A (21-30) slab of Y4InN3 in #194 was studied in r2SCAN+rVV10, where its E_surf equals 1.66 J m⁻².
Within r2SCAN+rVV10, a (100) slab of CdGa2Se2S2 in #5 is found to have an E_surf of 0.66 J m⁻².
Within r²SCAN, a (0001) slab of Sn5W8O22 in #176 (remark: may be polar) is found to have an E_surf of 1.08 J m⁻².
Within r2SCAN+rVV10, a (131) slab of PrCuGe2 in #63 is found to have an E_surf of 1.09 J m⁻².
The (111) surface of Cu2CdGeTe2S2 in Fmm2 was studied in r2SCAN+rVV10, where its E_surf equals 0.49 J m⁻².
A (102) slab of Sn3Si in #115 was studied in r2SCAN+rVV10, where its E_surf equals 0.86 J m⁻².
The (331) surface of LuScRh2 in Fm-3m was studied in r²SCAN, where its E_surf equals 1.83 J m⁻².
Within r²SCAN, the (011) surface of Ca2Ni2Cu in Immm (no spin) is found to have an E_surf of 0.98 J m⁻².